Simulation summary

DFT (r2SCAN) run on trigonal LiMnIrO₆ [P3̄1m, no. 162] finished: largest atomic spin magnetic moment = 2.660 Bohr magnetons, total-energy difference E − E(ordered P312) = 85.61 meV/atom
MACE-MPA-0 (machine-learned potential) run on orthorhombic SrEuPd₂As₂ [Imm2, no. 44] finished: isotropic shear modulus μ (Hill approximation) = 27.29 GPa, modulus of elasticity (Hill average) = 72.01 GPa, Voigt-Reuss-Hill Poisson ratio ν_VRH = 0.319, polycrystalline longitudinal sound velocity = 3.785 km/s, v_t (polycrystal) = 1.950 km/s, θ_D^el = 227.9 K
SevenNet-l3i5 (machine-learned potential) run on tetragonal WCo₂Ni [I4̄m2, no. 119] finished: heat of formation = -0.13 eV per atom
DFT (r2SCAN) run on Au7Ni2In2 [Immm] finished: average volume per atom = 17.6 Å³ per atom
GLLB-SC run on monoclinic Te₂AsPCl₂ [Cm, no. 8] finished: theoretical minimum direct band gap = 1.322 eV
hybrid DFT (HSE06) run on monoclinic TiVS₃Se [Pm, no. 6] finished: density of electronic states g(E) within roughly 0.2 eV on either side of the Fermi level = 0.188 states/eV per atom, spin polarization ratio near the Fermi energy = 54.82 %, largest atomic spin magnetic moment = 1.412 Bohr magnetons
hybrid DFT (HSE06) run on Mg2LiAlSe4 [I-42m] finished: theoretical minimum direct band gap = 3.865 eV, hole conductivity effective mass (directional harmonic mean) = 0.671 m_e
DFT (r2SCAN) run on rhombohedral MgGa₂SiO₆ [R3, no. 146] finished: ρ = 5.199 g cm⁻³, avg. NN distance r_NN = 1.845 Å, cell parameter a = 4.896 Å, unit-cell parameter c = 13.28 Å, average nearest-neighbor distance at the 6-coordinate Si site = 1.806 Å
r2SCAN+rVV10 run on orthorhombic Pd₂Se₃ [Cmcm, no. 63] finished: strong-absorption onset (α = 10 μm⁻¹) = 1.267 eV, reflectance (589 nm) = 45.65 %, n(589 nm) = 3.837, imaginary refractive index (589 nm) = 2.200, n(193 nm) = 1.622, imaginary refractive index (193 nm) = 1.536
SG4 run on Al2Ge2TeSe [P2/m] finished: CBM effective mass = 0.31 m_e
DFT-PBEsol run on orthorhombic TiIrGe [Pnma, no. 62] finished: heat of formation = -0.76 eV per atom
DFT-PBEsol run on monoclinic KLa₂NbO₆ [C2/m, no. 12] finished: CBM effective mass = 2.40 m_e
PET-OMAD-S (machine-learned potential) run on hexagonal Sc₄InC₂Pb [P6̄m2, no. 187] finished: heat of formation = -0.62 eV per atom
DFT-PBEsol run on MgMnTeO6 [P312], at 4 GPa (remark: not the ground state) finished: hole conductivity effective mass (directional harmonic mean) = 2.857 m_e, largest atomic spin magnetic moment = 2.632 Bohr magnetons, magnetocrystalline anisotropy energy E_MCA (positive favors an easy axis) = 0.014 meV/atom, MAE per unit volume (positive for easy-axis anisotropy) = 0.217 MJ/m³, orbital magnetic moment μ_L of the most magnetic species = -0.020 Bohr magnetons
PET-OMAD-S+D3(BJ) (machine-learned potential) run on Zn2GeO4 [R-3], -1% uniaxial strain along [0001] finished: frequency of the lowest Γ-point optical mode (negative values denote imaginary frequencies) = 55.82 cm⁻¹
DFT-PBEsol run on Na2Hg2CaBi2 [R-3m], +2% biaxial strain in the (0001) plane, other dimensions held finished: density of electronic states g(E) within roughly 0.2 eV on either side of the Fermi level = 0.337 states/eV per atom, E_strain = 5.698 meV/atom, average of the two in-plane principal stresses (tension taken as positive) = 1.519 GPa